First-principles data

| compound | symmetry | functional | B_0 [GPa] |
|---|---|---|---|
| Ag2CuSnTe4 | I-42m | r²SCAN+rVV10 | 50 |
| Sr2Cu4GeSb3 | P-4m2 | DFT (r2SCAN) | 70 |
| In₃BiSe₆ | P2₁/m, #11 | r²SCAN+rVV10 | 33 |
| Ga₃PtY | I4mm, #107 | DFT (r2SCAN) | 105 |